[DFT (r2SCAN)] interstitial O near the interface of Al2O3 on cation-terminated In0.5Ga0.5As(001), 0.7 Å into the In0.5Ga0.5As from interface 2, the lower cation-terminated (001) face of In0.5Ga0.5As against Al2O3, bonded to 1 As + 1 In at charge +2, bonded to 1 Al + 1 Ga + 1 In at charge -2 (remark: one site in one model; shallow levels aren't counted): lowest-energy charge state over the entire In0.5Ga0.5As bandgap = 0.00 e